DFT results

## MgZn3Se4(211) surface in P-43m
DFT (r2SCAN) results
surface energy: 0.65 J/m2

## Ga2SbP in I-42d
DFT (r2SCAN) results
energy of formation: -0.34 eV/atom